First-principles data

At the HSE level, platinum at the aluminum position (PtAl) in alpha-aluminium oxide (charge 0, spin 1/2, about C1 symmetry, nucleus: Al with 6 O at 1.84 to 1.99 Å, 2.81 Å from the atom with the most spin) (remark: the isotropic part lacks core polarization) shows an isotropic ²⁷Al HFCC of -5.68 MHz and a ²⁷Al dipolar hyperfine coupling b (A_∥ = a_iso + 2b) of 0.59 MHz.
According to HSE, Al on Hf's site next to Ti on Hf's site in HfO2 [Pca21] (charge 0, spin 1/2, about C1 symmetry, nucleus: Al with 6 O at 1.88 to 2.03 Å, part of the defect, 1.88 Å from the atom with the most spin) (remark: a lower, rearranged state exists; the electron may be partly the host's own; the isotropic part lacks core polarization) has an isotropic ²⁷Al HFCC of -31.1 MHz and a ²⁷Al dipolar hyperfine coupling b (A_∥ = a_iso + 2b) of 1.19 MHz.
At the DD-PBE0 on HSE06 geometries level, the hydrogen–hafnium complex (H_{i}–Hf_{Al}) in wurtzite aluminium nitride (charge +1, spin 1/2, about Cs symmetry, nucleus: Al with 4 N at 1.88 to 1.90 Å, 3.91 Å from the atom with the most spin, mean of 2 alike) (remark: this charge is never the stable one; the isotropic part lacks core polarization) shows an isotropic ²⁷Al HFCC of 25.6 MHz and a ²⁷Al dipolar hyperfine coupling b (A_∥ = a_iso + 2b) of 3.18 MHz.
At the PBEsol on HSE06 geometries level, the aluminum–aluminum complex (AlHf–AlHf) in ordered Hf0.5Zr0.5O2 [Pc] (polar orthorhombic phase, Hf and Zr in alternate (001) planes, charge -1, spin 1/2, about C1 symmetry, nucleus: Al with 5 O at 1.86 to 2.21 Å, part of the defect, 2.75 Å from the atom with the most spin) (remark: this charge is never the stable one; the isotropic part lacks core polarization) shows an isotropic ²⁷Al HFCC of -4.00 MHz and a ²⁷Al dipolar hyperfine coupling b (A_∥ = a_iso + 2b) of 0.49 MHz.
At the DD-PBE0 on HSE06 geometries level, the tantalum–aluminum complex (TaZr–AlZr) in monoclinic zirconium oxide (charge -1, spin 1/2, about C1 symmetry, nucleus: Al with 6 O at 1.86 to 2.12 Å, part of the defect, 3.77 Å from the atom with the most spin) (remark: the isotropic part lacks core polarization) shows an isotropic ²⁷Al HFCC of 2.90 MHz and a ²⁷Al dipolar hyperfine coupling b (A_∥ = a_iso + 2b) of 0.41 MHz.
According to r2SCAN on HSE06 geometries, the nitrogen–aluminum complex (NO–AlLa) in A-lanthanum(III) oxide (charge +2, spin 1/2, on the O site with 4 La at a mean 2.39 Å, about C1 symmetry, nucleus: Al with 3 O at 1.78 Å and 1 N at 1.94 Å, part of the defect, 1.94 Å from the atom with the most spin) (remark: the isotropic part lacks core polarization) has an isotropic ²⁷Al HFCC of -26.9 MHz and a ²⁷Al dipolar hyperfine coupling b (A_∥ = a_iso + 2b) of 1.40 MHz.